Simulation summary

| formula | space group | case | functional | remark | result |
|---|---|---|---|---|---|
| Ni3ZnC | Pm-3m | - | GGA-PBE | - | density of states within about 0.2 eV of the Fermi energy 0.836 states/eV per atom |
| cubic lanthanum aluminate | - | uniaxial ε_[001] = -3%, ε⊥ = 0 | MS2 | - | strain energy 12.60 meV atom⁻¹; σ_uniaxial (tensile > 0) -12.55 GPa |
| sodium antimonite | P4mm | (110) biaxial strain, ε = -1% | GGA-PBEsol | doubtful | lattice constant a 3.887 Å; c-axis lattice parameter 3.874 Å; density 5.016 g/cc; strain perpendicular to the (110) plane 0.242 % |
| ZrHfPbSrO₆ | R3m | - | MACE-MPA-0 (machine-learned potential) | - | E_f -3.05 eV atom⁻¹ |